Calculated properties

1. cubic IrNiMg2 (space group Fm-3m): DFT (r2SCAN) unscreened plasma energy of free electrons 6.11 eV, lowest plasmon 15.48 eV, plasmonic quality −ε1/ε2 at 633 nm 0.73, sunlight absorbed by an opaque piece 33 %, daylight through a 10 nm film 32 %, mean interband ε2 from 800 to 2500 nm 32
2. La3MgAg4 (space group P4/mmm): DFT (r2SCAN) unscreened plasma energy of free electrons 4.34 eV, least unscreened plasma energy over polarisations 3.79 eV, lowest plasmon 10.29 eV, plasmonic quality −ε1/ε2 at 633 nm 0.53, sunlight absorbed by an opaque piece 35 %, daylight through a 10 nm film 33 %
3. rhombohedral Zn7Ag6 (space group R-3m): DFT (r2SCAN) unscreened plasma energy of free electrons 5.26 eV, least unscreened plasma energy over polarisations 4.52 eV, lowest plasmon 8.99 eV, plasmonic quality −ε1/ε2 at 633 nm 0.60, sunlight absorbed by an opaque piece 29 %, daylight through a 10 nm film 16 %
4. hexagonal Hf4AlN3 (space group P6_3/mmc): DFT (r2SCAN) unscreened plasma energy of free electrons 2.98 eV, least unscreened plasma energy over polarisations 2.91 eV, lowest plasmon 17.55 eV, plasmonic quality −ε1/ε2 at 633 nm 0.09, sunlight absorbed by an opaque piece 37 %, daylight through a 10 nm film 17 %
5. tetragonal Co4YCaP4 (space group P4/mmm): DFT (r2SCAN) unscreened plasma energy of free electrons 4.05 eV, least unscreened plasma energy over polarisations 3.80 eV, lowest plasmon 18.65 eV, sunlight absorbed by an opaque piece 50 %, daylight through a 10 nm film 31 %, width of hyperbolic range 0.00 eV
6. MgIn6Sn5 (space group Cmmm): DFT (r2SCAN) unscreened plasma energy of free electrons 7.93 eV, least unscreened plasma energy over polarisations 7.64 eV, lowest plasmon 12.03 eV, plasmonic quality −ε1/ε2 at 633 nm 2.0, sunlight absorbed by an opaque piece 12 %, daylight through a 10 nm film 12 %
7. orthorhombic BiAu5 (space group Cmmm): DFT (r2SCAN) unscreened plasma energy of free electrons 5.98 eV, least unscreened plasma energy over polarisations 5.46 eV, plasmonic quality −ε1/ε2 at 633 nm 0.74, sunlight absorbed by an opaque piece 30 %, daylight through a 10 nm film 22 %, width of hyperbolic range 0.00 eV
8. tetragonal Ga2Au5Sr2 (space group P4/mmm): DFT (r2SCAN) unscreened plasma energy of free electrons 5.39 eV, least unscreened plasma energy over polarisations 4.90 eV, lowest plasmon 11.49 eV, plasmonic quality −ε1/ε2 at 633 nm 0.82, sunlight absorbed by an opaque piece 29 %, daylight through a 10 nm film 36 %
9. orthorhombic Al7Cu5Y (space group Imm2): DFT (r2SCAN) unscreened plasma energy of free electrons 4.72 eV, least unscreened plasma energy over polarisations 4.09 eV, lowest plasmon 16.01 eV, sunlight absorbed by an opaque piece 36 %, daylight through a 10 nm film 14 %, width of hyperbolic range 0.00 eV
10. Mg2ZnGa (space group P4/mmm): DFT (r2SCAN) unscreened plasma energy of free electrons 9.19 eV, least unscreened plasma energy over polarisations 9.04 eV, lowest plasmon 12.66 eV, plasmonic quality −ε1/ε2 at 633 nm 1.6, sunlight absorbed by an opaque piece 16 %, daylight through a 10 nm film 19 %
11. tetragonal Ni2NbMg (space group P4/mmm): DFT (r2SCAN) unscreened plasma energy of free electrons 5.17 eV, least unscreened plasma energy over polarisations 4.22 eV, lowest plasmon 13.58 eV, plasmonic quality −ε1/ε2 at 633 nm 0.41, sunlight absorbed by an opaque piece 37 %, daylight through a 10 nm film 29 %
12. tetragonal InZnPt2 (space group P4/mmm): DFT (r2SCAN) unscreened plasma energy of free electrons 6.52 eV, least unscreened plasma energy over polarisations 5.89 eV, lowest plasmon 14.04 eV, plasmonic quality −ε1/ε2 at 633 nm 0.32, sunlight absorbed by an opaque piece 37 %, daylight through a 10 nm film 38 %
13. ScPtGaSi (space group Cmc21): DFT (r2SCAN) unscreened plasma energy of free electrons 3.76 eV, least unscreened plasma energy over polarisations 3.67 eV, lowest plasmon 17.16 eV, sunlight absorbed by an opaque piece 47 %, daylight through a 10 nm film 21 %, width of hyperbolic range 0.00 eV
14. monoclinic Cu3AsS (space group P2_1/m): DFT (r2SCAN) unscreened plasma energy of free electrons 4.04 eV, least unscreened plasma energy over polarisations 2.60 eV, lowest plasmon 2.39 eV, width of clear window above plasmon 0.00 eV, plasmonic quality −ε1/ε2 at 633 nm 1.1, sunlight absorbed by an opaque piece 42 %
15. orthorhombic Zn5CuRh6 (space group Immm): DFT (r2SCAN) unscreened plasma energy of free electrons 5.31 eV, least unscreened plasma energy over polarisations 4.97 eV, lowest plasmon 19.19 eV, plasmonic quality −ε1/ε2 at 633 nm 0.18, sunlight absorbed by an opaque piece 33 %, daylight through a 10 nm film 31 %
16. orthorhombic AlZn2Ca2 (space group Immm): DFT (r2SCAN) unscreened plasma energy of free electrons 4.61 eV, least unscreened plasma energy over polarisations 3.74 eV, lowest plasmon 11.17 eV, plasmonic quality −ε1/ε2 at 633 nm 0.89, sunlight absorbed by an opaque piece 34 %, daylight through a 10 nm film 32 %